DFT results

## rock-salt SrO (Fm-3m), K substituting for Sr, 1 in 16
PBEsol results
total magnetic moment per cell: 0.934 μB
maximum spin magnetic moment on a single atom: 0.084 μB

## Hg3Mg3SeS5 (Cm)
PBE results
average nearest-neighbor distance around S (CN = 4): 2.539 angstrom
average nearest-neighbor distance around Se (CN = 4): 2.622 angstrom